At the LDA level, Zr4Ni7Ge6 (Im-3m) (remark: doubtful: it includes the strain energy of another functional's geometry) shows an energy of formation of -0.70 eV per atom.
According to r²SCAN, BaZn2Si (R3m) has an energy of formation of -0.22 eV per atom.
According to LAK, HfZrS6 (Pm) (remark: doubtful: it includes the strain energy of another functional's geometry) has an energy of formation of -1.42 eV per atom.
According to WC, Cd2ZnSe2Te (P3m1) (remark: doubtful: it includes the strain energy of another functional's geometry) has an energy of formation of -0.43 eV per atom.